At the PBE0-D3(BJ)//ωB97X-D3(BJ) level, the electron-impact fragmentation of CH2Br gas into the cation CHBr⁺ and the atomic anion H⁻ (remark: not checked against measurements) shows an E_th (thermochemical, 0 K) of 12.76 eV. At the CCSD(T)//ωB97X-D3(BJ) level, dissociative electron attachment to gas-phase ZrCl3(OSiH3) producing ZrCl3⁻ and SiH3O (remark: not checked against measurements; a ground state's spin is unsure) shows an E_th (thermochemical, 0 K) of 4.37 eV. According to r²SCAN-D4//ωB97X-D3(BJ), the gas-phase dissociative ionization e⁻ + RuCp(CO) → Ru(CO)⁺ + Cp + 2 e⁻ (remark: not checked against measurements) has an E_th (thermochemical, 0 K) of 11.29 eV. According to PBE0-D3(BJ)//ωB97X-D3(BJ), the gas-phase ion-pair formation e⁻ + ZrCl3(OMe) → ZrCl3⁻ + OCH3⁺ (rearranged) + e⁻ (remark: not checked against measurements; a ground state's spin is unsure) has an E_th (thermochemical, 0 K) of 10.90 eV. According to PBE0-D3(BJ)//ωB97X-D3(BJ), the gas-phase dissociative ionization e⁻ + Ge(CH2tBu)Cl3 → GeCl3 + CH2tBu⁺ (rearranged) + 2 e⁻ (remark: not checked against measurements) has an E_th (thermochemical, 0 K) of 9.58 eV. According to ωB97M-V//ωB97X-D3(BJ), the gas-phase dissociative electron attachment e⁻ + Zr(vinyl)(OMe)3 → Zr(vinyl)(OMe)2⁻ (rearranged) + OCH3 (remark: not checked against measurements; a ground state's spin is unsure) has an E_th (thermochemical, 0 K) of 4.72 eV. At the PBE0-D3(BJ)//ωB97X-D3(BJ) level, the gas-phase dissociative ionization e⁻ + Mo(CO)(PMe3) → Mo(PMe3)⁺ + CO + 2 e⁻ (remark: not checked against measurements) shows an E_th (thermochemical, 0 K) of 6.64 eV. At the B2GP-PLYP-D3(BJ)//ωB97X-D3(BJ) level, the dissociative attachment process e + SnFI → F⁻ + SnI in the gas phase (remark: not checked against measurements) shows an E_th (thermochemical, 0 K) of 1.57 eV. According to PBE0-D3(BJ)//ωB97X-D3(BJ), the gas-phase dissociative ionization e⁻ + Sn(iPr)(NMe2)2 → Sn(iPr)(NMe2) + NMe2⁺ + 2 e⁻ (remark: not checked against measurements; a ground state's spin is unsure; the ion is taken intact, though it has a lower isomer) has an E_th (thermochemical, 0 K) of 9.78 eV. According to r²SCAN-D4//ωB97X-D3(BJ), the gas-phase ion-pair formation e⁻ + CF2=CH → C2HF⁺ + F⁻ + e⁻ (parent molecule: 2,2-difluorovinyl radical) (remark: not checked against measurements) has an E_th (thermochemical, 0 K) of 10.63 eV. According to r²SCAN-D4//ωB97X-D3(BJ), the gas-phase EI fragmentation pathway W(CO)5(PH3) + e⁻ → [W(CO)5]⁺ + PH3 + 2e⁻ (remark: not checked against measurements) has an E_th (thermochemical, 0 K) of 10.18 eV. According to B2GP-PLYP-D3(BJ)//ωB97X-D3(BJ), the gas-phase dissociative electron attachment e⁻ + Nb(NtBu)Cl3 → Nb(NtBu)Cl2⁻ + Cl (remark: not checked against measurements; a ground state's spin is unsure) has an E_th (thermochemical, 0 K) of 3.22 eV. According to ωB97M-V//ωB97X-D3(BJ), the gas-phase dissociative ionization e⁻ + Nb(NMe2)5 → Nb(NMe2)4⁺ + NMe2 + 2 e⁻ (remark: not checked against measurements) has an E_th (thermochemical, 0 K) of 7.05 eV. At the r²SCAN-D4//ωB97X-D3(BJ) level, dissociative ionization of gaseous SiClBrI2 into SiClBrI + I⁺ + 2 e⁻ by electron impact (remark: not checked against measurements) shows an E_th (thermochemical, 0 K) of 13.19 eV. At the PBE0-D3(BJ)//ωB97X-D3(BJ) level, the gas-phase dissociative electron attachment e⁻ + SiF4(PMe3) → SiF3(PMe3) + F⁻ (remark: not checked against measurements) shows an E_th (thermochemical, 0 K) of 3.07 eV. According to CCSD(T)//ωB97X-D3(BJ), the gas-phase dissociative ionization e⁻ + ZnH(OtBu) → Zn(OtBu) + H⁺ + 2 e⁻ (remark: not checked against measurements) has an E_th (thermochemical, 0 K) of 17.07 eV. At the CCSD(T)//ωB97X-D3(BJ) level, the reaction SiH3(NSi2H6)(g) + e⁻ → SiH2(NSi2H6)⁺(g) + H(g) + 2e⁻ (remark: not checked against measurements) shows an E_th (thermochemical, 0 K) of 10.46 eV. At the CCSD(T)//ωB97X-D3(BJ) level, the gas-phase dissociative electron attachment e⁻ + BN → N + B⁻ (parent molecule: boron mononitride) (remark: not checked against measurements) shows an E_th (thermochemical, 0 K) of 4.07 eV. At the PBE0-D3(BJ)//ωB97X-D3(BJ) level, the dissociative (e,2e) reaction of gas-phase SBr leading to Br⁺ and atomic S (remark: not checked against measurements) shows an E_th (thermochemical, 0 K) of 14.39 eV. According to r²SCAN-D4//ωB97X-D3(BJ), the gas-phase dissociative ionization e⁻ + SnMe(NMe2)2 → Sn(NMe2)2 + CH3⁺ + 2 e⁻ (remark: not checked against measurements) has an E_th (thermochemical, 0 K) of 11.07 eV. At the PBE0-D3(BJ)//ωB97X-D3(BJ) level, the gas-phase dissociative electron attachment e⁻ + RuCpCl(CO) → RuCl(CO)⁻ + Cp (remark: not checked against measurements) shows an E_th (thermochemical, 0 K) of 1.47 eV. At the ωB97M-V//ωB97X-D3(BJ) level, the NSi2H6⁻ + SiCl3 fragmentation channel in DEA to gaseous SiCl3(NSi2H6) (remark: not checked against measurements) shows an E_th (thermochemical, 0 K) of 2.04 eV. At the PBE0-D3(BJ)//ωB97X-D3(BJ) level, the electron-impact fragmentation of TiHF gas into the cation TiF⁺ and the atomic anion H⁻ (remark: not checked against measurements) shows an E_th (thermochemical, 0 K) of 9.09 eV. At the PBE0-D3(BJ)//ωB97X-D3(BJ) level, the gas-phase dissociative ionization e⁻ + H2Se → SeH⁺ + H + 2 e⁻ (remark: not checked against measurements) shows an E_th (thermochemical, 0 K) of 13.01 eV.